| formula | space group | case | theory | remark | result |
|---|---|---|---|---|---|
| Ta2ScK3O9 | P-3m1 | W_Ta, doped with 25% tungsten | r2SCAN meta-GGA | - | cell parameter a 5.707 Å; unit-cell parameter c 7.010 Å; average distance from the impurity site to the 6 nearest atoms 1.930 Å; volumetric strain based on volume per atom -1.212 % |
| La4Mg3Ge | P4/mmm | Pb_Mg (14-fold site), 1 of 12 replaced | PET-MAD-S 1.6 (machine-learned potential) | - | ΔE_sub -1.40 eV |
| SnGe10Si | Cm | neutral Si_i, relative to the pure elements, supercell of 36 atoms | r2SCAN meta-GGA | doubtful | formation energy E_f 3.41 eV |
| HfZrAs2S2 | C2 | P substituting for As, 1 in 10 | r2SCAN meta-GGA | - | cell parameter a 6.236 Å; unit-cell edge length b 12.40 Å; unit-cell parameter c 3.623 Å; average distance from the impurity site to the 6 nearest atoms 2.691 Å; volumetric strain based on volume per atom -0.715 % |
| bismuth orthoborate | P21/c | P_O (site 1 of 3), 1 of 24 replaced | GGA-PBEsol | - | net spin magnetization integrated over the cell 1 Bohr magnetons; highest spin magnetic moment among all atomic sites 0.226 Bohr magnetons |
| AlY | Cmcm | (001)-oriented surface, d_slab = 6.6 Å | r2SCAN meta-GGA | - | density of states within about 0.2 eV of the Fermi energy 0.614 states/eV per atom |
| In8Te2Se3S3 | Pm | Ga_In (site 3 of 8), 1 of 16 replaced | DSH | - | calculated max. energy gap near EF 1.619 eV; calculated E_gap (HOMO-LUMO) 1.619 eV |
| Ga2Ta5Si | Fmmm | neutral Ga_Si, relative to the pure elements, supercell of 32 atoms | BEEF-vdW | doubtful: it includes the strain energy of another functional's geometry | formation energy E_f 1.01 eV |
| full-Heusler SnNi2Hf | - | (110)-oriented surface, d_slab = 4.4 Å | PBEsol+DMFT | - | highest long-lived on-site d-electron moment in the paramagnetic (PM) phase 0.057 Bohr magnetons; largest instantaneous d-shell magnetic moment 1.009 Bohr magnetons; m*/m_band 1.146 |
| Ni2In3Sb | Fmm2 | - | PBEsol+DMFT | - | calculated bandgap 0.00 eV |
| W2TaS3Se3 | Cm | two-dimensional crystal, 3-layer stack | mBEEF | - | density of states within about 0.2 eV of the Fermi energy 0.337 states/eV per atom |
| HfZrMo2Si2 | Pmn21 | - | r²SCAN+SOC | doubtful: it includes the strain energy of another functional's geometry | energy relative to the composition-weighted average of HfMoSi and ZrMoSi in their Pnma forms 1.184 meV/atom |